Simulation summary

compound; system; method; remark; result
amorphous GaZnO_x (Ga/Zn = 1/2); "Zn atom (bonded to 4 O; 3.21 Å from the defect) at an O vacancy (charge +2; the missing O was bonded to 4 Zn; nearest metals Zn at 2.4 Å, Zn at 2.5 Å, Zn at 2.7 Å, Zn at 2.8 Å and Zn at 3.2 Å)"; DFT (r2SCAN); "such values missed their lab check; a learned potential made the glass; the sign means little, as η is near 1"; "⁶⁷Zn quadrupole coupling C_Q (eQV_zz/h) -26.5 MHz; EFG tensor asymmetry 1"
amorphous GaZnO_x (Ga/Zn = 1/5); "Zn atom (bonded to 4 O; 3.03 Å from the defect) at interstitial H (charge -1; as a hydroxyl; nearest metals Zn at 2.4 Å, Zn at 2.5 Å, Zn at 2.6 Å, Zn at 2.6 Å and Zn at 2.8 Å)"; LAK on r2SCAN geometries; "such values missed their lab check; a learned potential made the glass; it may ionize in a larger cell; metals trap two of the electrons, and in HSE06 such forms are almost never as stable as charge +1; includes a lasting rearrangement of the glass; the sign means little, as η is near 1"; ⁶⁷Zn quadrupole coupling C_Q (eQV_zz/h) 19.5 MHz
amorphous oxide with a metal composition of In:Ga:Zn = 1:4:1; "Zn atom (bonded to 3 O and 1 H; to 4 O without the defect; 1.80 Å from the defect) at interstitial H (charge -1; as H on metal; nearest metals Ga at 1.6 Å, Zn at 1.8 Å, Ga at 2.8 Å, Ga at 2.9 Å and Ga at 3.0 Å)"; DFT (r2SCAN); "such values missed their lab check; a learned potential made the glass; usually not the lowest form at this charge"; "⁶⁷Zn quadrupole coupling C_Q (eQV_zz/h) 23.3 MHz; EFG tensor asymmetry 0.85"
amorphous oxide with a metal composition of In:Ga:Zn = 2:1:2; "Zn atom (bonded to 5 O; to 4 O without the defect; 2.69 Å from the defect) at interstitial H (charge -1; as a hydroxyl; nearest metals In at 2.7 Å, Zn at 2.7 Å, Zn at 2.7 Å, Ga at 2.9 Å and Zn at 3.0 Å)"; LAK on r2SCAN geometries; "such values missed their lab check; a learned potential made the glass; metals trap two of the electrons, and in HSE06 such forms are almost never as stable as charge +1; includes a lasting rearrangement of the glass"; ⁶⁷Zn quadrupole coupling C_Q (eQV_zz/h) -18.5 MHz
amorphous GaZnO_x (Ga/Zn = 1/1); Zn atom (bonded to 4 O at 1.85 to 2.03 Å), no defects, quench #3; HSE06 on r2SCAN geometries; "such values missed their lab check; a learned potential made the glass"; ⁶⁷Zn quadrupole coupling C_Q (eQV_zz/h) -26.2 MHz
amorphous oxide with a metal composition of In:Ga:Zn = 2:1:3; "Zn atom (bonded to 4 O; 2.83 Å from the defect) at an O vacancy (charge +2; the missing O was bonded to 3 In and 1 Zn; nearest metals In at 2.3 Å, In at 2.3 Å, In at 2.4 Å, Zn at 2.8 Å and Zn at 3.3 Å)"; LAK on r2SCAN geometries; "such values missed their lab check; a learned potential made the glass"; ⁶⁷Zn quadrupole coupling C_Q (eQV_zz/h) 27.9 MHz
amorphous oxide with a metal composition of In:Ga:Zn = 5:1:6; Zn atom (bonded to 5 O at 2.05 to 2.35 Å), no defects, quench #7; HSE06 on r2SCAN geometries; "such values missed their lab check; a learned potential made the glass"; ⁶⁷Zn quadrupole coupling C_Q (eQV_zz/h) -7.1 MHz
amorphous oxide with a metal composition of In:Ga:Zn = 5:1:3; "Zn atom (bonded to 5 O; to 4 O without the defect; 2.39 Å from the defect) at interstitial H (charge -1; as a hydroxyl; nearest metals Zn at 2.3 Å, Zn at 2.4 Å, In at 2.5 Å, Zn at 2.7 Å and Ga at 2.8 Å)"; DFT (r2SCAN); "such values missed their lab check; a learned potential made the glass; the structure isn't a minimum in HSE06; it may ionize in a larger cell; metals trap two of the electrons, and in HSE06 such forms are almost never as stable as charge +1; includes a lasting rearrangement of the glass; the sign means little, as η is near 1"; "⁶⁷Zn quadrupole coupling C_Q (eQV_zz/h) -14.5 MHz; EFG tensor asymmetry 0.93"
amorphous oxide with a metal composition of In:Ga:Zn = 1:3:6; "Zn atom (bonded to 4 O; 3.81 Å from the defect) at interstitial H (charge -1; as H on metal; nearest metals Zn at 1.7 Å, Zn at 1.7 Å, Ga at 2.9 Å, Zn at 3.1 Å and Ga at 3.4 Å)"; HSE06 on r2SCAN geometries; "such values missed their lab check; a learned potential made the glass; usually not the lowest form at this charge"; ⁶⁷Zn quadrupole coupling C_Q (eQV_zz/h) -19.4 MHz
amorphous In-Ga-Zn oxide (In:Ga:Zn = 1:1:2); "Zn atom (bonded to 3 O and 1 H; to 4 O without the defect; 1.96 Å from the defect) at an O vacancy holding two H (charge +2; as one H on metal and a hydroxyl; the missing O was bonded to 1 Ga and 2 Zn; nearest metals Ga at 1.9 Å, Zn at 2.0 Å, Zn at 2.5 Å, Ga at 3.3 Å and Zn at 3.4 Å)"; LAK on r2SCAN geometries; "such values missed their lab check; a learned potential made the glass"; ⁶⁷Zn quadrupole coupling C_Q (eQV_zz/h) 35.3 MHz
amorphous In-Zn oxide (In:Zn = 1:5); "Zn atom (bonded to 3 O and 1 H; to 4 O without the defect; 1.74 Å from the defect) at interstitial H (charge -1; as H on metal; nearest metals Zn at 1.7 Å, Zn at 1.7 Å, Zn at 1.7 Å, Zn at 3.3 Å and Zn at 3.4 Å)"; HSE06 on r2SCAN geometries; "such values missed their lab check; a learned potential made the glass; usually not the lowest form at this charge"; ⁶⁷Zn quadrupole coupling C_Q (eQV_zz/h) -20.2 MHz
amorphous InZnO_x (In/Zn = 1/3); Zn atom (bonded to 4 O at 1.93 to 2.05 Å), no defects, quench #5; DFT (r2SCAN); "such values missed their lab check; a learned potential made the glass; the sign means little, as η is near 1"; "⁶⁷Zn quadrupole coupling C_Q (eQV_zz/h) 21.0 MHz; EFG tensor asymmetry 0.91"
amorphous InZnO_x (In/Zn = 1/2); "Zn atom (bonded to 4 O; 2.36 Å from the defect) at an O vacancy holding one H (charge -1; as H on metal; the missing O was bonded to 2 In and 2 Zn; nearest metals Zn at 1.9 Å, In at 2.1 Å, Zn at 2.4 Å, In at 2.5 Å and Zn at 2.9 Å)"; DFT (r2SCAN); "such values missed their lab check; a learned potential made the glass; it may ionize in a larger cell; metals trap two of the electrons, and in HSE06 such forms are almost never as stable as charge +1; includes a lasting rearrangement of the glass"; "⁶⁷Zn quadrupole coupling C_Q (eQV_zz/h) 39.8 MHz; EFG tensor asymmetry 0.07"
amorphous In-Ga-Zn oxide (In:Ga:Zn = 1:1:4); "Zn atom (neighbours O at 1.92, 2.00 and 2.12 Å; H at 1.63 Å; nearest metal Ga at 2.93 Å; 1.64 Å from the defect) at an O vacancy with one H 3.8 Å away (charge -1; as H on metal; the missing O was bonded to 1 In, 1 Ga and 2 Zn; the metals nearest to the vacant site are Zn at 1.6 Å, In at 1.6 Å, Zn at 2.1 Å, Zn at 2.4 Å and Ga at 2.9 Å)"; LAK on r2SCAN geometries; "such values missed their lab check; a learned potential made the glass; it may ionize in a larger cell; metals trap two of the electrons, and in HSE06 such forms are almost never as stable as charge +1; the sign means little, as η is near 1"; "⁶⁷Zn quadrupole coupling C_Q (eQV_zz/h) 24.4 MHz; EFG tensor asymmetry 0.88"
amorphous GaZnO_x (Ga/Zn = 5/1); "Zn atom (bonded to 4 O; 3.35 Å from the defect) at an O vacancy holding one H (charge -1; as H on metal; the missing O was bonded to 3 Ga; nearest metals Ga at 1.5 Å, Ga at 1.5 Å, Ga at 1.8 Å, Ga at 3.3 Å and Ga at 3.5 Å)"; LAK on r2SCAN geometries; "such values missed their lab check; a learned potential made the glass; metals trap two of the electrons"; ⁶⁷Zn quadrupole coupling C_Q (eQV_zz/h) 13.4 MHz
amorphous InZnO_x (In/Zn = 5/1); "Zn atom (bonded to 5 O; 3.38 Å from the defect) at an O vacancy holding one H (charge +1; as H on metal; the missing O was bonded to 4 In; nearest metals In at 2.0 Å, In at 2.3 Å, In at 2.5 Å, In at 2.9 Å and Zn at 3.4 Å)"; DFT (r2SCAN); "such values missed their lab check; a learned potential made the glass"; "⁶⁷Zn quadrupole coupling C_Q (eQV_zz/h) 25.4 MHz; EFG tensor asymmetry 0.80"